Calculated properties

formula  symmetry  case  functional  remark  result
fluorinated m-HfO2(-111) with 18.3 F/nm²  -  reaction Hf(NH2)2* + 2 F* → Hf vacancy + HfF2(NH2)2(g) at a top Hf atom (originally bonded to 6 F; already out on the surface, 6.3 Å from its lattice site), in a rebuilt form of the surface, 1.31 nm² cell  HSE06-D3(BJ)//r2SCAN+rVV10  not checked against measurements; the surface has many rebuilt forms, and lower ones may exist; the surface is metastable, as it has a lower form  desorption energy of the volatile etch product 3.24 eV
zinc-blende GaAs  No. 216  Ga_As–Si_As complex, charge 0, spin 1/2, about C1 symmetry, nucleus: As with 4 Ga at 2.45 to 2.47 Å, 4.01 Å from the atom with the most spin  DD-PBE0 on HSE06 geometries  sensitive to the k-mesh; the isotropic part lacks core polarization  ⁷⁵As isotropic hyperfine coupling constant a_iso 23.7 MHz; b(⁷⁵As) (anisotropic hf term, A∥ = a + 2b) 24.2 MHz
a free-standing (101) film of 6 cation layers cut from tetragonal (P42/nmc) HfO2  -  indexed on a 3.6 × 3.6 × 5.2 Å cell, bare, doped with 2 Lu for Hf and 1 O vacancy per 45 Å² cell, dopants in the second cation layer  r2SCAN+rVV10  this method missed its lab check; the doped film is only metastable; includes the doped film's leaving its phase with the dopants in the middle  segregation energy of lutetium relative to the middle of the film, negative if favourable -0.100 eV per Lu
amorphous In-Ga-Zn oxide (In:Ga:Zn = 5:1:6)  -  O atom (of a hydroxyl; neighbours Zn at 2.04 Å (which has 4 O), Ga at 2.15 Å (5 O), In at 2.31 Å (5 O); H at 0.967 Å; 0.97 Å from the defect) at interstitial H (charge -1; as a hydroxyl; nearest metals Zn at 2.5 Å, Zn at 2.6 Å, Ga at 2.7 Å, In at 2.7 Å and In at 2.8 Å)  DFT-r2SCAN  not checked against measurements; a learned potential made the glass; it may ionize in a larger cell; metals trap two of the electrons, and in HSE06 such forms are almost never as stable as charge +1; includes a lasting rearrangement of the glass; without the cell's charged background, about 0.2 eV higher per unit of positive charge; with the core hole its sign may differ  O 1s binding energy shift in the initial-state approximation, relative to the O mean in the pristine film 0.89 eV; initial-state O 1s core-level binding energy shift relative to the same atom in the defect-free structure 0.60 eV
amorphous GeSe2 network  -  reaction Ge-Se + HF → Ge-F + H-Se of one molecule with one Ge-Se bond, at one 2.4 Å bond picked for a low product, with the attacked Ge bonded to 4 Se, and the leaving Se to 2 Ge at an angle of 79° to the bond  r2SCAN on r2SCAN+rVV10 geometries  not checked against measurements; a learned potential made the glass  energy of the pre-reaction complex relative to the gas-phase molecule and the bare glass -0.26 eV
thermal ALD of Rh on Rh(100) using Rh(hfac)(CO)2 followed by N2H4  -  doses: 10 Pa for 2 s then 100 Pa for 10 s, with 5 s purges, hfac: hexafluoroacetylacetonate  a mean-field microkinetic model on r2SCAN+rVV10//rev-vdW-DF2 (worse than guessing on published processes)  this model missed its lab check; the model has no sink for the precursor's carbon, so any that stays limits growth; no sign that the precursor is stable  high-temperature end of the ALD window for a scan from 50 to 400 °C 400 °C
hydroxylated monoclinic HfO2(-111), with 2.3 terminal OH and 2.3 bridging OH per nm²  -  band of the antisymmetric Al-C stretch of CH2 bonded to Al and C (mixed with the bend of OH bonded to Al and Hf; one mode per cell) at the reacting site after the step O-H* + AlEt3 → O-AlEt2* + C2H6, 1.3 nm² cell  rev-vdW-DF2  such values missed their lab check in r2SCAN+rVV10; the product may have lower forms  harmonic wavenumber 627 cm^-1
amorphous Si3N4 substrate covered with NH2 at 4.3 per nm² and NH at 4.3 per nm²  -  etch step (*N)2(*NH)Si(OH) + H2O(g) → (*N)(*NH)Si(OH)2 + *NH (H2O breaking the Si-N back bond (to *N)), at the Si that starts bonded to O at 1.64, N at 1.71, N at 1.79 and N at 1.86 Å, whose 1.86 Å bond breaks, 1.16 nm² cell  rev-vdW-DF2//r2SCAN+rVV10  not checked against measurements; its edge-sharing tetrahedra may be unusually reactive; one patch of a glass that a learned potential made; one site of one small amorphous model; the surface is metastable, as it has a lower form  energy change on forming the product from the separated reactants -1.63 eV
F2 adsorbed on fluorinated bixbyite In2O3(111), with 3.4 bridging F per nm²  -  coverage 0.56 per nm², intact  r2SCAN+rVV10  at best metastable, as a reacted form is lower in r2SCAN+rVV10  shortest bond from adsorbate F to surface In 2.31 Å; largest change in fluorine-fluorine bond length on adsorption 0.200 Å
amorphous In-Zn oxide (In:Zn = 1:1)  -  In atom (bonded to 6 O; to 5 O without the defect; 2.68 Å from the defect) (the lower in shift of 2 such) at interstitial H (charge -1; as a hydroxyl; nearest metals Zn at 2.6 Å, Zn at 2.6 Å, In at 2.7 Å, In at 2.7 Å and Zn at 3.0 Å)  DFT-r2SCAN  not checked against measurements; a learned potential made the glass; it may ionize in a larger cell; metals trap two of the electrons, and in HSE06 such forms are almost never as stable as charge +1; includes a lasting rearrangement of the glass; without the cell's charged background, about 0.2 eV higher per unit of positive charge; with the core hole its sign may differ  In 1s binding energy shift in the initial-state approximation, relative to the In mean in the pristine film -0.14 eV; initial-state In 1s core-level binding energy shift relative to the same atom in the defect-free structure -0.43 eV
diffusion of the pair of substitutional S and a vacancy on Ir sites along the Σ5 (310)[001] symmetric tilt grain boundary in CsCl-type IrAl  -  -  DFT-r2SCAN  not checked against measurements; a path might leave an antisite behind; a lower path may exist  migration energy barrier in the [1-30] direction 5.25 eV; lowest-direction migration energy relative to bulk -2.08 eV; migration barrier in the easiest direction minus the bulk's, plus the segregation energy -3.47 eV
OsAl  Pm-3m  He migration by the interstitial mechanism, at the highest saddle for diffusion in three dimensions, He next to 1 Os and 2 Al  DFT-r2SCAN  -  minimum He-Os distance 1.67 Å; minimum He-Al distance 1.96 Å; d(He–nearest ideal Os site) 1.35 Å; He jump distance 2.12 Å